First-principles data

According to r2SCAN+rVV10//rev-vdW-DF2, CH$_3$OH* dissociation into CH$_2$OH* + H* on the Rh(111) surface at an acac coverage of 1.3 nm⁻² (1.57 nm² cell, acac: acetylacetonate) (remark: the same calculation in rev-vdW-DF2 missed its lab check on clean surfaces' barriers; any barrier to entering the layer is left out; the slab's lower magnetic state isn't used) has an apparent activation energy relative to the gas-phase reactant of -0.42 eV. According to r2SCAN+rVV10, the band of the C-C stretch of CH2 bonded to C and Si (mixed with the rock of CH3 bonded to C; the higher in wavenumber of 2 such; one mode per cell) at the reacting site after the step O-H* + Si(nPr)Cl3 → O-Si(nPr)Cl2* + HCl on hydroxylated α-Al2O3(0001), with 15.3 bridging OH per nm² (1.4 nm² cell) (remark: not checked against measurements; the product may have lower forms) has a surface-normal component of the infrared intensity per cell of 0.9 km/mol. According to rev-vdW-DF2, an ordered monolayer of the alcohol C8H18O (R-OH → RO* + H*, R = octyl, H* on a surface anion) on clean rutile GeO$_2$(110) (3.74 molecules per nm², 2 per cell) (remark: this kind of calculation missed its lab check; sensitive to the slab's thickness; such tilts were far too large; protons moved, so the layer isn't quite the equation's product) has an average cant angle of the tails, measured from the surface normal of 48.5 degrees. At the HSE level, a molybdenum dopant on a silicon site (Mo$_{\mathrm{Si}}$) in Si$_2$CN$_4$ [Aea2, no. 41] (remark: a charge may not be stable; the carriers may be the host's own) shows a lower end of the stable charge-state range of -3 e.